Simulation summary

Crystal	Symmetry	Theory	Absorption of a small sphere in water (400 to 700 nm) [μm²/μm³]	Absorption of a small sphere in water (700 to 1350 nm) [μm²/μm³]
monoclinic CuZnP	C2	r²SCAN	5.7	0.71
tetragonal Mg4Pd2Zn	P4/mmm	r²SCAN	21	2.1
orthorhombic Ba6Ag5	Immm	r²SCAN	26	16
tetragonal MgZr4Cu	P4/mmm	r²SCAN	13	4.1
tetragonal HfTiZn	P4/nmm	r²SCAN	12	4.8
orthorhombic CaPtGe2	Cmcm	r²SCAN	16	6.7
orthorhombic MgRhIn2	Cmcm	r²SCAN	17	4.7
monoclinic TiRuPt	Cm	r²SCAN	7.4	3.1
rhombohedral DyAu3Al7	R-3c	r²SCAN	9.8	3.4
orthorhombic Sr2Pd5Ga4	Fmmm	r²SCAN	27	5.2
LaYIr2Ga2	P-3m1	r²SCAN	16	6.4
Ti3NbZn2	P4/mmm	r²SCAN	15	4.8
tetragonal Ca2SbAs2	P4/mbm	r2SCAN+rVV10	13	12
monoclinic CoNiIr2	C2/m	r²SCAN	10	2.5
SrNb2As2	I4/mmm	r²SCAN	13	7.6
orthorhombic Au4Ga	Cmmm	r²SCAN	23	2.0
tetragonal Ti5Ru3	P4/mmm	r²SCAN	8.2	3.8
rhombohedral Y2Ir3Si	R-3m	r²SCAN	14	4.2
tetragonal Zr2NiPdCu2Ga2	P-4m2	r²SCAN	13	5.4
orthorhombic W2NiB2	Immm	r²SCAN	12	4.4
tetragonal MoIrZn2	P4mm	r²SCAN	7.2	3.6
tetragonal Sr2IrZn3Sn4	P-4m2	r²SCAN	18	6.5
hexagonal Ti6Sn2P	P-62m	r²SCAN	15	4.3
rhombohedral Cu3FeS8	R-3	r²SCAN	12	12